{"formula": "solid Ti(C12H14NO)2(NMe2)2 (C12H14NO has SMILES CC([O-])=CC(C)=Nc1ccc(C)cc1)", "case": "molecular crystal, SG P21/c, 4 f.u./primitive cell, hypothetical packing modeled on the Hf analog", "xc": "rev-vdW-DF2", "average titanium–oxygen bond length [Å]": 1.949, "average titanium–nitrogen bond length [Å]": 2.116, "minimum intermolecular C–H distance [Å]": 2.68, "shortest intermolecular H···H distance [Å]": 2.11, "shortest intermolecular C···C distance [Å]": 3.46}